Computed values

According to DFT-PBEsol, S on the As site (SAs) in ordered AlAs0.5Sb0.5 (P-4m2) (1 out of 8) has a lattice constant a of 4.202 Å, a lattice constant c of 5.851 Å, a mean distance from the doped site to its 4 nearest neighbours of 2.481 Å and a change in volume per atom of -0.699 %.

According to DFT (r2SCAN), Al on the Mg site (AlMg) (site 1 of 2) in ordered Mg0.8Zn0.2O (C2/m) (1 out of 12) has a lattice constant a of 9.955 Å, a lattice constant b of 2.988 Å, a lattice constant c of 7.334 Å, a mean distance from the doped site to its 6 nearest neighbours of 1.969 Å and a change in volume per atom of 1.425 %.

At the DFT-PBE level, ordered Al0.5Ga0.5N (P3m1) shows a lattice constant a of 3.172 Å, a lattice constant c of 5.143 Å, a density of 4.623 g/cm³, a mean distance to the nearest neighbour of 1.922 Å and a shortest distance between two atoms of 1.908 Å.

According to rev-vdW-DF2, Zr substituting for Sc in Sc2Ge2S5 (P-3m1) (1 in 8) has a lattice constant a of 3.762 Å, a lattice constant c of 15.18 Å, a mean distance from the doped site to its 6 nearest neighbours of 2.617 Å and a change in volume per atom of 0.013 %.

Measurements on KCl (Fm-3m) find a = 6.293 Å (sylvite). According to DFT-PBE, potassium chloride (KCl) has a lattice constant a of 6.383 Å.

According to DFT-PBE, Se on the As site (SeAs) (next to 3 Al and 1 In) in Al2InAs3 (Imm2) (16.7% Se substitution) has a lattice constant a of 4.156 Å, a lattice constant b of 12.67 Å, a lattice constant c of 5.903 Å, a mean distance from the doped site to its 4 nearest neighbours of 2.638 Å and a change in volume per atom of 2.408 %.

According to rev-vdW-DF2, CrVO2Cl2 (Pmm2) has a lattice constant a of 3.255 Å, a lattice constant b of 3.810 Å, a lattice constant c of 7.725 Å, a density of 3.567 g/cm³, a mean distance to the nearest neighbour of 2.088 Å and a mean spacing of the layers of 7.725 Å.

According to DFT-PBEsol, H on the O site (HO) (next to 2 Ti) in orthorhombic perovskite BTO (8.33% H substitution) has a lattice constant a of 4.015 Å, a lattice constant b of 5.615 Å, a lattice constant c of 5.615 Å, a mean distance from the doped site to its 2 nearest neighbours of 2.114 Å and a change in volume per atom of -1.017 %.

At the DFT-PBEsol level, Ag on the In site (AgIn) in CsCl-type InPd (1 out of 16) shows a lattice constant a of 3.240 Å, a mean distance from the doped site to its 8 nearest neighbours of 2.870 Å and a change in volume per atom of -0.705 %.

At the PBE+D3(BJ) level, Cl on the S site (ClS) in HfSSe (P3m1) (1 out of 9) shows a lattice constant a of 3.644 Å, a lattice constant c of 5.960 Å, a mean distance from the doped site to its 3 nearest neighbours of 2.671 Å and a change in volume per atom of -0.075 %.

At the DFT-PBE level, ordered In0.5Ga0.5N (R-3m) shows a lattice constant a of 3.177 Å, a lattice constant c of 15.64 Å, a density of 7.744 g/cm³, a mean distance to the nearest neighbour of 2.217 Å and a shortest distance between two atoms of 2.182 Å.

According to DFT-PBE, Hf on the Zr site (HfZr) in Co7Zr4Ge6 (Im-3m) (1 out of 8) has a lattice constant a of 7.877 Å, a mean distance from the doped site to its 12 nearest neighbours of 2.804 Å and a change in volume per atom of -0.165 %.

According to DFT-PBE, Zn on the Au site (ZnAu) in sodium tetrafluoroaurate (NaAuF4) (I4/mcm) (1 out of 4) has a lattice constant a of 5.709 Å, a lattice constant c of 10.61 Å, a mean distance from the doped site to its 4 nearest neighbours of 1.888 Å and a change in volume per atom of -2.897 %.

According to DFT-PBEsol, Ge on the Si site (GeSi) (next to 2 Hf, 6 Si and 4 Ti) in ordered Hf0.25Ti0.75Si2 (C2) (1 out of 24) has a lattice constant a of 3.559 Å, a lattice constant b of 13.67 Å, a lattice constant c of 7.162 Å, a mean distance from the doped site to its 12 nearest neighbours of 2.795 Å and a change in volume per atom of 0.486 %.

According to DFT (r2SCAN), C substituting for B in α-MoB2 (P6/mmm) (1 in 16) has a lattice constant a of 3.014 Å, a lattice constant c of 3.353 Å, a mean distance from the doped site to its 3 nearest neighbours of 1.634 Å and a change in volume per atom of 0.402 %.

At the DFT-PBEsol level, GeSi5C5Sn (Cm) shows a lattice constant a of 5.672 Å, a lattice constant b of 9.971 Å and a lattice constant c of 5.722 Å.